Simulation summary

[r2SCAN+SOC] ordered Sr0.5Ca0.5SnTeS (space group No. 10) (remark: doubtful: the cell and its end members may not have kept one structure): formation energy referenced to the P2/m phases of SrCaSn2Te4 and SrCaSn2S4 = 115.3 meV atom⁻¹